First-principles data

| Compound | Symmetry | Functional | Formation energy from the elements [eV/atom] |
|---|---|---|---|
| N4OPY3 | I4/mcm | r²SCAN | -2.0 |
| As7Cu24PaS32 | P-42m | r2SCANh | -0.4 |